Simulation summary

When Fe7Ni8Ge8 (F-43m) (compare: mixture) is calculated with PBEsol against the same mixture relaxed again, the PBEsol energy relative to the mixture of competing phases is 242 meV atom⁻¹.